amorphous In-Ga-Zn-O (In:Ga:Zn = 2:3:1), O atom (bonded to 2 In, 1 Ga and 1 Zn; 3.21 Å from the defect) at interstitial H (charge -1; as H on metal; nearest metals In at 1.7 Å, In at 3.0 Å, Ga at 3.1 Å, Ga at 3.3 Å and Ga at 3.6 Å)
functional: HSE06 on r2SCAN geometries
remark: such values missed their lab check; a learned potential made the glass; usually not the lowest form at this charge
¹⁷O quadrupolar coupling constant C_Q: -2.64 MHz

monoclinic HfO2, yttrium–indium defect pair (Y_Hf–In_Hf), spin-1/2 center with charge -1 and roughly C1 symmetry
functional: r2SCAN on HSE06 geometries
remark: this charge is never the stable one
total spin population on the Hf atoms: -0.03 electrons
total spin population on the In atoms: 0.00 electrons
total spin population on the O atoms: 1.03 electrons
total spin population on the Y atoms: 0.00 electrons

α-cristobalite SiO2(101) surface with 4.9 single silanol groups per nm², band of the rock of CH2 bonded to C and N (mixed with the rock of CH3 bonded to C; the highest in wavenumber of 3 such; 2 modes per cell) at the reacting site after the step O-H* + Hf(NEt2)4 → O-Hf(NEt2)3* + HNEt2, cell area 1.6 nm²
functional: PBEsol
remark: not checked against measurements; the product may have lower forms
infrared band strength per cell for out-of-plane polarisation: 27 km/mol

iridium interstitial in amorphous La2Hf2O7, averaged over cells with only the lowest-energy site of each counted
functional: r²SCAN
remark: not checked against measurements; a learned potential made the glass
(3+/2+) defect level above the top of the valence band: 1.27 eV
(2+/+) defect level above the top of the valence band: 1.57 eV
(+/-) defect level above the top of the valence band: 2.36 eV